First-principles data

formula, symmetry, theory, remark, ΔE_mix vs. C2/c BaLaF5 and C2/c SrLaF5 [meV per atom]
BaSrLa2F10, C2, r²SCAN+SOC, doubtful: the cell and its end members may not have kept one structure, 2.594